Calculated properties

At the OFR2 level, TiW2CrN2 (P4mm) shows a density of states within about 0.2 eV of the Fermi level of 0.339 states/eV per atom.
At the MS-PBEl level, Hf$_2$Ir$_3$Ni$_3$ intermetallic (Pmmm, no. 47) ((010) plane strained biaxially by +1.5%) shows a density of states within about 0.2 eV of the Fermi level of 0.835 states/eV per atom.
According to HSE06, Co2Ir (I4/mcm) has a density of states within about 0.2 eV of the Fermi level of 0.448 states/eV per atom, a spin polarisation near the Fermi level of -34.61 % and a largest spin moment on one atom of 2.324 μB.
According to LDA, PdNiCuSn intermetallic (Pmmm, no. 47) (strained +1.2% in shear between [001] and [010]) has a density of states within about 0.2 eV of the Fermi level of 0.420 states/eV per atom, a mean Fermi velocity of 5.989 10⁵ m/s, an energy relative to the unstrained cell of 0.383 meV/atom and a shear stress of 0.783 GPa.